Computed values

Within PBEsol, wurtzite MgO (on the lattice of ZnO) is found to have a G_H of 49.02 GPa, a modulus of elasticity (Hill average) of 130.0 GPa, an elastic tensor component C11 of 198.9 GPa, an elastic tensor component C12 of 102.4 GPa and an elastic tensor component C13 of 86.42 GPa. Experimentally, unstrained MgO (Fm-3m) has a shear modulus of 129 GPa (isotropic-solid value). Experimentally, unstrained MgO (cubic, Fm-3m) has a Young's modulus of 300 GPa (polycrystal, 293 K).
Within PBE, SrGeTeO6 [No. 149] is found to have an E_form of -1.82 eV/atom.
Within LDA, BiYO2Te [No. 107] (+2.4% uniaxial strain along [100]) is found to have a calculated direct gap E_g,dir of 1.111 eV.
ordered Ge0.5Si0.5O2 [No. 82] (+1.2% biaxial strain in the (110) plane) was studied in r2SCAN, where its mean atomic volume equals 15.6 Å3/atom.
Within PBEsol, ZrTi5 [No. 187] (at 10 GPa) is found to have a density of states N(E) averaged over approximately E_F ± 0.2 eV of 0.947 states/eV per atom.
ordered GaP0.4As0.6 [No. 44] was studied in GFN1-xTB (tight binding), where its mean atomic volume equals 23.3 Å3/atom.
Within PBEsol, Pb4Sn2P2O13 [Imm2] is found to have a mean atomic volume of 12.4 Å3/atom.
Within PBEsol, TiSiO4 [P2] (-1.5% uniaxial strain along [001]) is found to have an E_strain of 0.440 meV per atom and a uniaxial stress (tension positive) of -0.579 GPa.
LiO3Cl [P21/m] was studied in MACE-MPA-0 (machine-learned potential) (remark: without LO-TO splitting), where its highest-frequency Γ mode without LO–TO splitting equals 950 cm^-1.
Within optB88-vdW, Mg2Pb3Se5 [No. 139] (-1.6% uniaxial strain along [100]) is found to have an electron band mass of 0.21 mₑ.
WSTe [R3m] (-0.5% biaxial strain in the (0001) plane) was studied in optB88-vdW, where its E_strain equals 0.730 meV per atom and its average in-plane stress (σ_xx + σ_yy)/2 (tensile > 0) equals -1.057 GPa.
brucite-type H2CoO2 (-1.5% biaxial strain in the (0001) plane, other dimensions held) was studied in LDA+U (remark: doubtful: the average over energy may be far from the value at the Fermi level itself, and can even change the other way), where its density of states N(E) averaged over approximately E_F ± 0.2 eV equals 0.863 states/eV per atom.